Calculated properties

Calculations on the Al adatom at the Se surface of suspended single-layer Janus 2H-WSSe with r²SCAN+rVV10 yield a most stable charge with Fermi level in mid gap of 1 e. Calculations on substrate-free 1L 2H-WSe2 with one Ca adatom with dielectric-dependent range-separated hybrid r²SCAN yield a most stable charge with Fermi level in mid gap of 1 e, a highest stable charge of 2 e and a lowest stable charge of -1 e. Calculations on a vacancy of B beside O on N's site in free-standing monolayer h-BN with r²SCAN+rVV10 yield a most stable charge with Fermi level in mid gap of -1 e. With rev-vdW-DF2 with HSE06 band edges, we obtain for interstitial C in gamma-InSe in R3m (with the pure elements as reservoirs) (remark: a lower state may be missing; not checked against measurements) a most stable charge with Fermi level in mid gap of -1 e. With dielectric-dependent range-separated hybrid r²SCAN, we obtain for S on As's site in free-standing monolayer arsenene (buckled honeycomb) a most stable charge with Fermi level in mid gap of 0.00 e, a highest stable charge of 1 e and a lowest stable charge of -1 e.